At the HSE06 ΔSCF on r²SCAN geometries level, sulfur substituting for carbon in 4H-SiC (4H polytype, charge 0, on the C site with 4 Si at 1.88 to 1.90 Å, atom: S with 4 Si at 2.16 to 2.49 Å, part of the defect) (remark: such values missed their lab check, which had only other elements) shows a core-level S 2p binding-energy shift (relative to S on C's site at charge +2) of -1.45 eV.

At the PBEsol ΔSCF on r²SCAN geometries level, a defect pair of lithium substituting for zinc and sulfur substituting for oxygen in wurtzite ZnO (No. 186) (charge -1, atom: S with 3 Zn at 2.22 to 2.23 Å and 1 Li at 2.27 Å, part of the defect) (remark: such values missed their lab check, which had only other elements) shows a core-level S 2p binding-energy shift (relative to S on O's site at charge 0) of -0.85 eV.

At the PBEsol ΔSCF on r²SCAN geometries level, a defect pair of sulfur substituting for oxygen and interstitial oxygen in alpha-quartz SiO2 (charge 0, atom: S with 1 O at 1.69 Å and 1 Si at 2.07 Å, part of the defect) (remark: such values missed their lab check, which had only other elements) shows a core-level S 2p binding-energy shift (relative to S on O's site at charge 0) of 1.15 eV.

According to r²SCAN ΔSCF, a defect pair of a sulfur-site vacancy and hydrogen at an interstitial site in 2H-WS2 (No. 194) (2H polytype, at the measured lattice, charge +1, atom: S with 3 W at 2.39 to 2.41 Å, 4.0 Å from the defect) (remark: such values missed their lab check, which had only other elements) has a core-level S 2p binding-energy shift (relative to the perfect crystal) of 0.51 eV, an initial-state part of the S 2p shift (relative to the perfect crystal) of 0.56 eV and a final-state (screening) part of the S 2p shift (relative to the perfect crystal) of -0.05 eV.